Computed values

CoSi2 (space group Fm-3m, cubic), silver interstitial; RPBE + defect scattering theory (remark: not checked against measurements); residual resistivity per atomic percent in the dilute limit 9.07 μΩ cm per at.%
alpha-quartz SiO2, copper–carbon defect pair (Cu_i–C_O), charge state 0, C1 symmetry; r2SCAN; mean separation of the defect's carbon atom from 2 neighbouring silicon atoms 1.759 angstrom; total spin magnetic moment 1 μB
Rh(C2H4)(PF3)2 on the mixed aluminum/rhodium-terminated RhAl (110) surface; rev-vdW-DF2 (remark: this method missed its lab check); formation energy relative to Rh(s), CH4(g), HF(g), PH3(g) and H2(g) -3.51 eV
m-ZrO2, ruthenium-on-zirconium substitution; DD-RSH-CAM; PL band width W(300 K) for hole capture by the -1 state 0.65 eV
elementary step SiClCH2CHCH2* + * → CH2CHCH2* + SiCl* on Si-terminated NiSi2(111); r2SCAN+rVV10//rev-vdW-DF2 (remark: not checked against measurements); surface reaction energy ΔE, each adsorbate in its own cell 0.57 eV
thermal ALD of Rh on Rh(111) from Rh(Me-amd)(CO)2, then Al(CH3)3, doses: 10 Pa for 2 s then 100 Pa for 10 s, with 5 s purges, Me-amd: N,N'-dimethylacetamidinate; a mean-field microkinetic model on RPBE//rev-vdW-DF2 (worse than guessing on published processes) (remark: this model missed its lab check; the model has no sink for the precursor's carbon, so any that stays limits growth; no growth of Rh, with solid RhAl favoured; that may be false, as this functional puts deposition too far uphill); net growth per cycle (GPC) of Rh at 300 °C 0.00 atoms/nm²
amorphous mixed oxide of indium, gallium and zinc in the atomic proportions 2:1:1, In atom (bonded to 5 O; to 6 O without the defect; 2.55 Å from the defect) at an O vacancy (charge 0; the missing O was bonded to 3 In and 1 Zn; nearest metals Zn at 1.7 Å, In at 2.1 Å, In at 2.1 Å, In at 2.6 Å and In at 3.5 Å); LAK on r2SCAN geometries (remark: such values missed their lab check, which had only other elements; a learned potential made the glass); C_Q (e²qQ/h) of ¹¹⁵In 258 MHz
bond scission of adsorbed POF3 that gives PF2O* and F* on iridium (111); harmonic transition-state theory on RPBE//rev-vdW-DF2 (remark: the reactant is unbound in this method, so this means little); log10 of the forward rate constant in s⁻¹ at 200 °C 8.8; log10 of the forward rate constant in s⁻¹ at 300 °C 9.5; log10 of the forward rate constant in s⁻¹ at 400 °C 10.0